Calculated properties

- GaTi6C (space group R-3), Rh at infinite dilution: DFT (r2SCAN) Rh solution energy E_sol -1.12 eV, enthalpy of solution of Rh at saturation 0.88 eV, volume change per Rh solute atom -1.0 Å3
- Ni2Co7 (space group P-31m), Rh at infinite dilution: DFT (r2SCAN) Rh solution energy E_sol -0.03 eV, enthalpy of solution of Rh at saturation 0.04 eV, volume change per Rh solute atom 4.5 Å3
- Co3Ir5 (space group C2/c), dilute Rh solute: DFT (r2SCAN) Rh solution energy E_sol -0.08 eV, enthalpy of solution of Rh at saturation 0.03 eV, volume change per Rh solute atom -0.5 Å3
- β-tungsten monoboride (space group Cmcm), Rh at infinite dilution: DFT (r2SCAN) Rh solution energy E_sol 0.26 eV, enthalpy of solution of Rh at saturation 0.76 eV, volume change per Rh solute atom -0.3 Å3